PET-OMat-S (machine-learned potential) run on Au₂In₂BiSb (P4̄m2), +3% biaxial strain parallel to (001) finished: elastic strain energy = 8.760 meV per atom, half-trace of the in-plane stress tensor (compression negative) = 1.708 GPa